Computed values

dimerized Ge(100) (2×1) fully covered by OH/H pairs, one per dimer, with the OH groups in line along one side of the row, O atom (bonded to 2 Ge of the surface) of reacted N2O (split into N2 (with no bond to the surface) and O (on Ge)), coverage 0.78 per nm²
functional: r2SCAN+rVV10
remark: other products may be lower
O(adsorbate)-Ge(surface) bond distance: 1.79 Å
vertical distance above the highest heavy atom of the adsorbate-free surface: -0.8 Å